| Compound | Case | Functional | Remark | Bond length C-H [Å] | Height above the adsorbate-free surface's top heavy atom [Å] |
|---|---|---|---|---|---|
| bare Co(0001) slab | C atom (in C2H6Al; bonded to 3 H and Al; C-Al 2.02 Å) of the adsorbed product of the step AlHMe2 → AlMe2* + H*, θ = 1.19 nm⁻² | r²SCAN+rVV10 | the product may have lower forms | 1.10 | 2.6 |